Computed values

At the scalar-relativistic CCSD(T) level, the silicon–tin neutral-atom pair in isolation (lowest electronic state found, relative to the separated-atom limit) (remark: not checked against measurements; the basis may hold a barely bound electron too tightly) shows an interaction energy at a separation of 0.45 Å of 1773.3 eV. At the scalar-relativistic Hartree-Fock level, an isolated pair of neutral In atoms (lowest electronic state found, relative to the separate atoms) (remark: not checked against measurements) shows an interaction energy at a separation of 0.8 Å of 682.4 eV, an interaction energy at a separation of 0.9 Å of 431.6 eV, an interaction energy at a separation of 1 Å of 282.1 eV, an interaction energy at a separation of 1.1 Å of 187.0 eV, an interaction energy at a separation of 1.2 Å of 120.9 eV and an interaction energy at a separation of 1.3 Å of 78.33 eV. At the scalar-relativistic MP2 level, the molybdenum–tin neutral-atom pair in isolation (lowest electronic state found, relative to the separated-atom limit) (remark: not checked against measurements) shows an interaction energy at a separation of 0.9 Å of 367.3 eV, an interaction energy at a separation of 1 Å of 236.1 eV, an interaction energy at a separation of 1.1 Å of 155.7 eV, an interaction energy at a separation of 1.2 Å of 103.6 eV, an interaction energy at a separation of 1.3 Å of 69.11 eV and an interaction energy at a separation of 1.4 Å of 46.20 eV. According to scalar-relativistic Hartree-Fock, the argon–lanthanum neutral-atom pair in isolation (lowest electronic state found, relative to the separated-atom limit) (remark: not checked against measurements) has an interaction energy at a separation of 1.2 Å of 92.04 eV, an interaction energy at a separation of 1.3 Å of 65.49 eV, an interaction energy at a separation of 1.4 Å of 47.09 eV, an interaction energy at a separation of 1.5 Å of 34.21 eV, an interaction energy at a separation of 1.6 Å of 24.96 eV and an interaction energy at a separation of 1.8 Å of 13.42 eV.